First-principles data

hybrid DFT (HSE06) run on eulytite (bismuth orthosilicate), point defect Rh_Si, 1 in every 6 substituted (remark: doubtful: it includes the strain energy of another functional's geometry) finished: ΔE_sub = 9.25 eV
r²SCAN+rVV10 run on La7Rh3 (P63mc), Ir substituting for Rh, 1 in 12 (remark: doubtful: it includes the strain energy of another functional's geometry) finished: ΔE_sub = -0.20 eV
hybrid DFT (HSE06) run on CaTiNbIr2 (I-4m2), point defect Hf_Ca, 1 in every 5 substituted finished: ΔE_sub = 0.39 eV
PBEsol+D3 run on BaLa2SnO6 (P21/c), point defect Pb_Sn, 1 in every 4 substituted (remark: doubtful: it includes the strain energy of another functional's geometry) finished: ΔE_sub = 2.52 eV
DFT (r2SCAN) run on zinc-blende gallium(III) arsenide, point defect Te_Ga, 1 in every 27 substituted (remark: doubtful) finished: ΔE_sub = 3.72 eV
r²SCAN+SOC run on BaPdZn2 (R3m), point defect Hg_Zn (site 2 of 2), 1 in every 16 substituted finished: ΔE_sub = -0.21 eV
DFT (r2SCAN) run on cryolite-type sodium hexafluoronickelate(III), point defect Cl_F (site 2 of 3), 1 in every 24 substituted finished: ΔE_sub = 2.29 eV
r²SCAN+rVV10 run on NbAu2 (P6/mmm), Fe substituting for Au, 1 in 18 (remark: doubtful: it includes the strain energy of another functional's geometry) finished: ΔE_sub = 0.70 eV